Calculated properties

[r²SCAN + spin-orbit coupling] CaNiN (P42/mmc, #131) (remark: not checked against measurements): ballistic conductance per unit area across the (001) plane = 0.0611 ×10¹⁵ S/m², ballistic conductance per unit area across the (100) plane = 0.600 ×10¹⁵ S/m², ballistic conductance per unit area across the (110) plane = 0.736 ×10¹⁵ S/m², ballistic conductance per unit area across the (101) plane = 0.538 ×10¹⁵ S/m², ballistic conductance per unit area across the (111) plane = 0.694 ×10¹⁵ S/m², mean ballistic G/A, averaged over all planes = 0.536 ×10¹⁵ S/m²
[LAK] Sr3Ag2 (R-3, #148), r2SCAN structure: ballistic conductance per unit area across the (0001) plane = 0.274 ×10¹⁵ S/m², ballistic conductance per unit area across the (10-10) plane = 0.223 ×10¹⁵ S/m², ballistic conductance per unit area across the (11-20) plane = 0.225 ×10¹⁵ S/m², ballistic conductance per unit area across the (10-11) plane = 0.238 ×10¹⁵ S/m²
[r²SCAN + spin-orbit coupling] PtPb (P63/mmc), r2SCAN structure: ballistic conductance per unit area across the (0001) plane = 0.540 ×10¹⁵ S/m², ballistic conductance per unit area across the (10-10) plane = 0.787 ×10¹⁵ S/m², ballistic conductance per unit area across the (11-20) plane = 0.782 ×10¹⁵ S/m², ballistic conductance per unit area across the (10-11) plane = 0.705 ×10¹⁵ S/m²
[DFT-PBEsol] ZrCuSn (Pnma), r2SCAN structure, axes b < a < c: ballistic conductance per unit area across the (111) plane = 0.342 ×10¹⁵ S/m²